First-principles data

ordered Si₀.₅Ge₀.₅ (#1) was studied in r2SCAN, where its mixing energy relative to Ge and Si in the R3̄ structure equals 17.15 meV per atom.
ordered Si₀.₈₇₅Ge₀.₁₂₅ (#146) was studied in PBE, where its mixing energy relative to Ge and Si in the R3̄ structure equals 9.858 meV per atom.